the second transition state in the aqueous cleavage of the Ti-O bond of Ti(OH)3-OTi(OH)3 (a cluster model of TiO2) by Cl⁻, 3 further explicit waters, etchant at 1 mol/L, a path on which the metal first binds the new group; at this point: Ti-O breaks by ωB97M-V/SMD//B3LYP-D4 -> Wiberg bond order (WBO) of the titanium–oxygen bond to the leaving group 0.10, charge of the central Ti in Knizia's intrinsic atomic orbital scheme 1.33 e, IAO charge q(O) of the leaving atom -0.79 e
first transition state (TS1) along the pathway by which NH3 breaks the Ti–O bond of Ti(OH)3-OTi(OH)3 (a cluster representing TiO2) in water, 3 further explicit waters, etchant at 1 mol/L, a path on which the metal first binds the new group; at this point: Ti-N forms by ωB97M-V/SMD//B3LYP-D4 -> Wiberg bond order (WBO) of the titanium–oxygen bond to the leaving group 1.03, charge of the central Ti in Knizia's intrinsic atomic orbital scheme 1.50 e, IAO charge q(O) of the leaving atom -0.73 e, Wiberg bond order (WBO) of the forming titanium–nitrogen bond 0.07
second transition state in the aqueous cleavage of the Ti-O bond of Ti(OH)3-OSi(OH)3 (a cluster model of a silicate of Ti) by H2O2 (keeping its O-O bond), 3 further explicit waters, etchant at 1 mol/L, a path on which the metal first binds the new group; at this point: Ti-O breaks by ωB97M-V/SMD//B3LYP-D4 -> Wiberg bond order (WBO) of the titanium–oxygen bond to the leaving group 0.04, charge of the central Ti in Knizia's intrinsic atomic orbital scheme 1.50 e, IAO charge q(O) of the leaving atom -0.92 e
fourth intermediate in the aqueous cleavage of the Ti-O bond of Ti(OH)3-OTi(OH)3 (a cluster model of TiO2) by two HF, 3 further explicit waters, etchant at 1 mol/L, its parts already together, a path on which the metal first binds the new group; at this point: with the bond whole and a new group other than water on the metal by ωB97M-V/SMD//B3LYP-D4 -> Wiberg bond order (WBO) of the titanium–oxygen bond to the leaving group 0.43, charge of the central Ti in Knizia's intrinsic atomic orbital scheme 1.46 e, IAO charge q(O) of the leaving atom -0.79 e
first transition state in the aqueous cleavage of the Ti-O bond of Ti(OH)3-OTi(OH)3 (a cluster model of TiO2) by two HF, 3 further explicit waters, etchant at 1 mol/L, its parts already together, a path on which the metal first binds the new group; at this point: Ti-F forms by ωB97M-V/SMD//B3LYP-D4 -> Wiberg bond order (WBO) of the titanium–oxygen bond to the leaving group 0.92, charge of the central Ti in Knizia's intrinsic atomic orbital scheme 1.51 e, IAO charge q(O) of the leaving atom -0.74 e, Wiberg bond order (WBO) of the forming titanium–fluorine bond 0.06
the first intermediate in the aqueous cleavage of the Ti-O bond of TiF3-OTi(OH)3 (a cluster model of TiO2) by F⁻, 3 further explicit waters, etchant at 1 mol/L, a path on which the metal first binds the new group; at this point: with the bond whole and a new group other than water on the metal by ωB97M-V/SMD//B3LYP-D4 -> Wiberg bond order (WBO) of the titanium–oxygen bond to the leaving group 0.76, charge of the central Ti in Knizia's intrinsic atomic orbital scheme 1.61 e, IAO charge q(O) of the leaving atom -0.75 e
initial intermediate in aqueous-phase Ti–O bond breaking by HF2⁻ in the Ti(OH)3–OTi(OH)3 cluster model of TiO2, 3 further explicit waters, etchant at 1 mol/L, a path on which the metal first binds the new group; at this point: with the bond whole and a new group other than water on the metal by ωB97M-V/SMD//B3LYP-D4 -> Wiberg bond order (WBO) of the titanium–oxygen bond to the leaving group 0.93, charge of the central Ti in Knizia's intrinsic atomic orbital scheme 1.56 e, IAO charge q(O) of the leaving atom -0.76 e, Wiberg bond index of the newly formed Ti–F bond 0.74
second transition state in the aqueous cleavage of the Ti-O bond of Ti(OH)3-OTi(OH)3 (a cluster model of TiO2) by HF2⁻ with NH4⁺, 3 further explicit waters, etchant at 1 mol/L, its parts already together, a path on which the metal first binds the new group; at this point: Ti-F forms by ωB97M-V/SMD//B3LYP-D4 -> Wiberg bond order (WBO) of the titanium–oxygen bond to the leaving group 0.90, charge of the central Ti in Knizia's intrinsic atomic orbital scheme 1.53 e, IAO charge q(O) of the leaving atom -0.71 e, Wiberg bond order (WBO) of the forming titanium–fluorine bond 0.07
second transition state in the aqueous cleavage of the Ti-O bond of Ti(OH)3-OSi(OH)3 (a cluster model of a silicate of Ti) by HF with H3O⁺, 3 further explicit waters, etchant at 1 mol/L, its parts already together, a path on which the metal first binds the new group; at this point: H transfer by ωB97M-V/SMD//B3LYP-D4 -> Wiberg bond order (WBO) of the titanium–oxygen bond to the leaving group 0.45, charge of the central Ti in Knizia's intrinsic atomic orbital scheme 1.49 e, IAO charge q(O) of the leaving atom -0.92 e
the second transition state in the aqueous cleavage of the Ti-O bond of Ti(OH)3-OSi(OH)3 (a cluster model of a silicate of Ti) by HF, 3 further explicit waters, etchant at 1 mol/L, a path on which the metal first binds the new group; at this point: H transfer by ωB97M-V/SMD//B3LYP-D4 -> Wiberg bond order (WBO) of the titanium–oxygen bond to the leaving group 0.39, charge of the central Ti in Knizia's intrinsic atomic orbital scheme 1.46 e, IAO charge q(O) of the leaving atom -0.94 e
the first transition state in the aqueous cleavage of the Ti-O bond of Ti(OH)3-OTi(OH)3 (a cluster model of TiO2) by H2SO4, 3 further explicit waters, etchant at 1 mol/L, its parts already together, a path on which the metal first binds the new group; at this point: Ti-O forms by ωB97M-V/SMD//B3LYP-D4 -> Wiberg bond order (WBO) of the titanium–oxygen bond to the leaving group 0.59, charge of the central Ti in Knizia's intrinsic atomic orbital scheme 1.54 e, IAO charge q(O) of the leaving atom -0.78 e, Wiberg bond order (WBO) of the forming titanium–oxygen bond 0.04
third transition state for Ti–O bond cleavage in Ti(OH)3-OTi(OH)3 (TiO2 cluster model) by H3PO4 in water, 3 further explicit waters, etchant at 1 mol/L, a path on which the metal first binds the new group; at this point: H transfer by ωB97M-V/SMD//B3LYP-D4 -> Wiberg bond order (WBO) of the titanium–oxygen bond to the leaving group 0.57, charge of the central Ti in Knizia's intrinsic atomic orbital scheme 1.48 e, IAO charge q(O) of the leaving atom -0.76 e